First-principles data

Task: estimate the ωB97X-D3(BJ) result for AlCl3 + (CH3)2NNH2 → Al(CH3N(CH3)NH)Cl2 + HCl (protonolysis, gas phase).
Answer: molar reaction entropy Δ_rS at T = 298 K and p = 1 bar -21.4 J/(mol K) and zero-point energy correction to the reaction enthalpy -12.7 kJ mol⁻¹